transition-state theory on optB88-vdW//r²SCAN+rVV10 gives Si(NCO)4 adsorbed on a full inhibitor layer of aniline (bound by aniline → C6H6N* + ½ H2; 5.4 per nm²) on Cu (111), bare (supercell area 1.48 nm², p_gas = 10 Pa) (remark: not checked against measurements; with estimated vibrations) a log10(equilibrium coverage) of the molecularly adsorbed species at 250 °C, as a fraction of sites and with reactions neglected of -9.1.